According to harmonic transition-state theory on optB88-vdW//rev-vdW-DF2, SiCl2N(C(CH3)(NCH3))(CH3)* + Cl* formation from SiCl3N(C(CH3)(NCH3))(CH3)* on (100)-oriented, nickel-terminated δ-Ni2Si (axes chosen so that b < a < c) (remark: the same calculation in rev-vdW-DF2 missed its lab check on barriers; DFT didn't follow the whole path) has a base-10 logarithm of the per-site reverse rate constant in s⁻¹ at 300 °C and unit coverages of -3.5 and a log₁₀ of the surface reaction probability per collision from the gas phase at 300 °C of 0.0.
At the harmonic transition-state theory on r2SCAN+rVV10//rev-vdW-DF2 level, the reaction cyclo[CCHCHCHCH]* → CHCHCHCHC* on Si-terminated PtSi(011) (axes b < a < c) (remark: the same calculation in rev-vdW-DF2 missed its lab check on barriers; the surface itself rearranges) shows a log10(k_rev/s⁻¹) at 300 °C of -0.1.
According to r2SCAN with HSE06 band edges, Ni_{Y} in YAl3N4 [Cm] (alloy with an ordered atomic arrangement) (remark: less sure for a partly filled d or f shell; the host's gap may be too narrow; this method missed its lab check) has a donor level (0/+) above Ev of 0.96 eV, a donor level (0/+) below Ec of 2.75 eV, an acceptor level (-/0) above Ev of 2.25 eV and an acceptor level (-/0) below Ec of 1.46 eV.
At the hybrid DFT (HSE06) level, v_{Ge}-v_{Ge} in diamond-cubic germanium [Fd-3m] (at the measured lattice, charge -2, spin 1, about C2h symmetry, nucleus: Ge with 4 Ge at 2.45 to 2.52 Å, 2.52 Å from the atom with the most spin, mean of 4 alike) (remark: the ground state is unsure; probably depends on the cell's size; the isotropic part lacks core polarization) shows a ⁷³Ge Fermi contact hyperfine interaction of -6.41 MHz and a ⁷³Ge axial hyperfine parameter b (defined by A∥ = a + 2b) of -1.01 MHz.
According to DFT (r2SCAN), an O atom (bonded to 2 In and 2 Zn at 1.94 to 2.43 Å) in amorphous InGaZnO4 of low density (5.24 g/cm³) (defect-free, quenched sample 7) (remark: such values missed their lab check; a learned potential made the glass) has a ¹⁷O quadrupole coupling C_Q (eQV_zz/h) of 2.29 MHz and a quadrupolar asymmetry parameter ηQ of 0.77.
At the DFT (r2SCAN) level, the tetragonal (P42/nmc) phase of HfO2 doped with Y on 6.25% of cation sites, with 1.56% of the O sites vacant for charge compensation (epitaxially strained to the (001) plane of the polar phase at -1% biaxial strain, in its own lowest-energy orientation, single Hf30Y2O63 SQS) (remark: not checked against measurements; the tetragonal cell is distorted, and is tetragonal only on average) shows a minimum pseudocubic lattice parameter of 4.995 Å, a bpc (apc ≤ bpc ≤ cpc) of 5.119 Å and a long-axis lattice parameter of the pseudocubic cell of 5.208 Å.
According to scalar-relativistic r2SCAN, an isolated pair of neutral S and Nb atoms (lowest electronic state found, positive if the Nb end is positive) has a dipole moment at a separation of 0.5 Å of -0.76 D, a dipole moment at a separation of 0.6 Å of -0.68 D, a dipole moment at a separation of 0.7 Å of 2.34 D, a dipole moment at a separation of 0.8 Å of 2.00 D, a dipole moment at a separation of 0.9 Å of -0.03 D and a dipole moment at a separation of 1 Å of 1.08 D.
At the rev-vdW-DF2 on r2SCAN+rVV10 geometries level, one N2 molecule in a-SiBCN (8 at.% H, Si28B24N54C8H10 supercell) (at one cell's bottleneck, in a ring of 3 Si, 2 B, 1 C and 4 N atoms, centred 1.17 Å from the nearest atom of the undisturbed glass, closest contact N to N 2.26 Å) (remark: not checked against measurements; the glass is a bond-switching model; for the intact gas, which may also react with the glass; counted from a lower form of the glass) shows an overall permeation barrier along the optimal minimum-energy path (MEP) through the glass, referenced to the isolated gas species of 4.02 eV and an Ea for diffusion (highest transition state on the easiest route through the glass vs. the most stable site) of 4.17 eV.
At the r2SCAN+rVV10//rev-vdW-DF2 level, the reaction Al(iPr-amd)* → Al* + iPr-amd* on Al/Ni-terminated NiAl(110) (iPr-amd: N,N'-diisopropylacetamidinate) (remark: this method puts whole depositions too far uphill) shows a ΔE_rxn (species adsorbed separately) of 1.51 eV.
According to binary-encounter-Bethe (BEB) theory on Hartree-Fock orbitals with an ωB97M-V threshold, gaseous RuI2(CO)4 (name: tetracarbonyldiiodoruthenium) (remark: not checked against measurements; Hartree-Fock's electronic state may differ from DFT's) has a σ_ion (total, electron impact, 10 eV) of 0.759 Å², a σ_ion (total, electron impact, 12 eV) of 2.81 Å², a σ_ion (total, electron impact, 15 eV) of 6.01 Å², a σ_ion (total, electron impact, 20 eV) of 10.3 Å², a σ_ion (total, electron impact, 30 eV) of 17.3 Å² and a σ_ion (total, electron impact, 50 eV) of 22.8 Å².
According to hybrid DFT (HSE06), a near-interface H interstitial at Al2O3 on GaN(0001) (in GaN, 1.3 Å from the Ga-face GaN(0001)/Al2O3 interface (no. 1), bonded to 1 N for q = +1 and 1 Ga for q = -1) (remark: one site in one model; a metastable level; the H stays a proton, with its electrons on the stack's own atoms; its depth differs with its charge; this method missed its lab check) has a 0/-1 CTL relative to the GaN VBM of 2.08 eV, an energy from the 0/-1 defect transition level up to the GaN CBM of 1.13 eV, a (0/-1) charge transition level above the a-Al2O3 VBM of 2.49 eV and a CTL (0/-1) depth below the a-Al2O3 CBM of 2.95 eV.
According to r2SCAN+rVV10, HfCp(NMe2)3 adsorbed on bare α-MoO3(010) (coverage 0.77 per nm², intact) (remark: not checked against measurements; the gap nearly closes, so it's sensitive to the cell and method) has an adsorption energy (negative if bound) of -1.43 eV.
At the transition-state theory on optB88-vdW//r2SCAN+rVV10 level, the reaction O-[C4H12NSi]* + MoO2Br2 → O-MoOBr2(O[C4H12NSi])* at a full inhibitor layer of bis(dimethylamino)dimethylsilane (bound by SiMe2(NMe2)2 + H* → SiC4H12N* + C2H7N; 1.8 per nm²) on amorphous Al2O3 with 7.2 OH per nm² (1.11 nm² cell, gas at 10 Pa) (remark: not checked against measurements; from a constrained structure, not a true saddle; one patch of a glass that a learned potential made; the product can fall back, so it assumes a further step that takes 1 s; the slab has a lower form; with estimated vibrations) shows a log10 of the site-normalized net reaction rate in s⁻¹ at 250 °C, with competing channels neglected of -11.5, a log10 of the site-normalized net reaction rate in s⁻¹ at 400 °C, with competing channels neglected of -9.1 and a log10 of the site-normalized net reaction rate in s⁻¹ at 550 °C, with competing channels neglected of -8.8.
According to RPBE//r2SCAN+rVV10, the reaction Cu(OCH3)* + Cl* → Cu vacancy + CuCl(OCH3)(g) at a top Cu atom (originally bonded to 4 Cl) on CuCl2(001) (1.67 nm² cell) (remark: not checked against measurements; a lower magnetic state may exist; its electronic state is in doubt) has an E_des of the etch product of 1.35 eV.
At the HSE06 on r2SCAN geometries level, an O atom (bonded to 1 In, 2 Ga and 1 Zn; to 1 In and 2 Ga without the defect; 2.95 Å from the defect) at an O vacancy holding two H (charge 0; as two H on metals; the missing O was bonded to 2 In and 1 Zn; nearest metals In at 2.0 Å, Zn at 2.3 Å, In at 2.4 Å, Ga at 2.8 Å and Ga at 3.4 Å) in amorphous oxide with a metal composition of In:Ga:Zn = 3:2:1 (remark: such values missed their lab check; a learned potential made the glass) shows a ¹⁷O quadrupole coupling C_Q (eQV_zz/h) of 2.77 MHz.
According to ωB97M-V/SMD//B3LYP-D4, the aqueous cleavage of the Si-As bond of SiH2(OH)-AsH2 (a cluster model of arsenic-doped silicon) by water (in neat water with 3 additional explicit waters, direct route without adduct formation) (remark: this method missed its lab check) has an electronic energy change on forming the reactant complex from the isolated reactants of -27.1 kJ mol⁻¹, an electronic energy of the first transition state relative to the separated reactants (Si-O forms, Si-As breaks and H transfer) of 38.2 kJ/mol, a ΔE_elec of the intermediate (bond ruptured, new substituent on the central atom) relative to infinitely separated reactants of 11.5 kJ mol⁻¹, an electronic energy ΔE of the second TS (transfer of H) measured from the separated reactants of 13.1 kJ mol⁻¹ and an electronic energy of the product complex relative to the isolated reactants of -93.8 kJ mol⁻¹.